crystal, symmetry, lab value, functional, result
WP2, Cmc21, density 9.17 g/cm³ (MoP2 type), r2SCAN, ρ_calc 9.20 g/cm3; crystal binding energy relative to isolated atoms 5.32 eV/atom; electronic density of states at the Fermi level N(EF) 0.18 per eV per atom
hexagonal BaNbTe3, P6_3/mmc, -, vdW-DF3-opt2, ρ_calc 6.45 g/cm3; ΔE vs. competing phases 132 meV per atom; electronic density of states at the Fermi level N(EF) 0.55 per eV per atom
tetragonal BaNiSn3, I4mm, -, r2SCAN, ρ_calc 7.16 g/cm3; ΔE vs. competing phases 12 meV per atom; crystal binding energy relative to isolated atoms 3.75 eV/atom; electronic density of states at the Fermi level N(EF) 0.35 per eV per atom
tetragonal Li3PtH3, P4/mmm, -, r2SCAN, ρ_calc 5.48 g/cm3; ΔE vs. competing phases 16 meV per atom; crystal binding energy relative to isolated atoms 3.00 eV/atom; electronic density of states at the Fermi level N(EF) 0.08 per eV per atom